Simulation summary

When substitutional S on the Si site at the (112)[1$\bar{1}$0] symmetric tilt grain boundary of C11b MoSi$_{2}$ (with 1.22 solute atoms per square nanometre) is calculated with RPBE (remark: not checked against measurements), the ΔE$_{seg}$, most stable site, referenced to the like site in bulk MoSi$_{2}$ (negative for binding) is -0.96 eV.